Task: estimate the rev-vdW-DF2 result for cubic nickel diphosphide.
Answer: d_min(Ni-P) 2.279 Å and minimum P-P distance 2.198 Å